r2SCAN run on Mo3Ir [Pm-3n], (211) surface finished: vacuum work function = 4.5 eV
r2SCAN run on LiLaMg2 intermetallic [Cmcm, orthorhombic], (010) facet finished: vacuum work function = 2.9 eV
r2SCAN run on Y2Sc4Si6O21 [P21/c, monoclinic] finished: crystal density = 3.66 g/cm³, energy above the convex hull of competing phases = 9 meV/atom, cohesive energy per atom = 6.85 eV/atom
r2SCAN run on NbSiO4 [I41/amd, tetragonal] finished: phonon mean free path at 50% cumulative lattice thermal conductivity at room temperature (BTE, r2SCAN) = 56.0 nm, four-phonon (4ph) share of scattering among the phonons responsible for heat transport at room temperature from the Peierls–Boltzmann equation in r2SCAN = 5.0 %